Calculated properties

monoclinic RbSeO<sub>2</sub>F in P2<sub>1</sub>/m, +1.6% (001) biaxial strain, out-of-plane dimension fixed
functional: HSE06 hybrid DFT
remark: doubtful
CBM effective mass: 1.24 m_e

tetragonal Mn-Ni-In compound MnNi<sub>6</sub>In in P4/mmm
functional: WC
remark: doubtful: it includes the strain energy of another functional's geometry
heat of formation: -0.1 eV per atom

rhombohedral Co-Ni compound Co<sub>3</sub>Ni in R-3m, biaxially strained by -3% in the (0001) plane
functional: MEAM (force field)
elastic strain energy: 25.92 meV atom⁻¹
⟨σ<sub>∥</sub>⟩ (tension positive): -13.37 GPa

fcc Pt
functional: r2SCAN meta-GGA
electronic DOS in a window of about ±0.2 eV centered on the Fermi energy: 1.788 states/eV per atom
mean carrier speed at the Fermi energy: 4.192 10⁵ m/s
G<sub>VRH</sub>: 58.11 GPa
modulus of elasticity (Hill average): 162.4 GPa
C<sub>11</sub>: 321.7 GPa
C<sub>12</sub>: 236.9 GPa
measured: shear modulus = 61 GPa (polycrystal, 291 K, pure, cast), Young's modulus = 168 GPa (293 K), C11 = 347 GPa (cubic, single crystal, 298 K), C12 = 251 GPa (fcc)